An In-on-P antisite (In_P) in indium(III) phosphide (charge 0, spin 1, about C3v symmetry, nucleus: In with 4 P at 2.55 to 2.56 Å, 6.48 Å from the atom with the most spin, mean of 6 alike) was studied in DD-PBE0 on HSE06 geometries (remark: the isotropic part lacks core polarization), where its A_iso(¹¹⁵In) equals 28.0 MHz and its axial hyperfine parameter b for indium-115 (with A∥ = a + 2b) equals 3.77 MHz.